Simulation summary

## La on Si's site near the interface of nitrided SiO2 on the polar faces of 4H-SiC, depth 2.9 Å into 4H-SiC measured from interface 1, the (0001) Si face of 4H-SiC facing nitrided SiO₂
r2SCAN results
remark: one site in one model; shallow levels aren't counted
equilibrium defect charge at E_F − E_V = 0, referenced to the 4H-SiC valence band: 1 e
stable charge state at the CBM of 4H-SiC: -1 e